Calculated properties

* a-InGaZnO4, Zn atom (bonded to 4 O at 1.89 to 1.99 Å), quenched structure 4, no defects: HSE06 on r²SCAN geometries (remark: such values missed their lab check; a learned potential made the glass) quadrupole coupling C_Q of ⁶⁷Zn 22.7 MHz